Computed values

compound & symmetry & functional & formation energy [eV/atom] \\
\hline
Ag$_{8}$Ta & I4/mmm & SevenNet-0 (machine-learned potential) & 0.17 \\